DFT results

Task: estimate the r2SCAN+rVV10 result for one H2O molecule on free-standing graphene with a 16-atom hole (four rings, fused as in pyrene) whose 10 rim atoms each carry one F (in the physisorbed state).
Answer: COM distance from the sheet midplane 1.85 Å, lateral dist. from CoM to defect center 2.40 Å, angle between the line from the molecule's O to the mean of its H and the normal that points away from the sheet 126 degrees, QTAIM charge of the molecule 0.01 e, minimum molecule–sheet distance d(H_mol–F_sheet) 2.11 Å and maximum O–H bond distance in the guest molecule 0.965 Å

Task: estimate the r2SCAN+rVV10 result for one CO2 molecule on free-standing monolayer 1H-MoS2 with a hole of one ring (three Mo and three S columns) (chemisorbed) (remark: one such state, which may not be the lowest).
Answer: COM distance from the sheet midplane 0.02 Å, lateral dist. from CoM to defect center 1.52 Å, acute angle between the molecule's axis and the sheet's normal 90 °, QTAIM charge of the molecule -1.05 e, minimum molecule–sheet distance d(O_mol–Mo_sheet) 1.97 Å and minimum molecule–sheet distance d(C_mol–S_sheet) 1.89 Å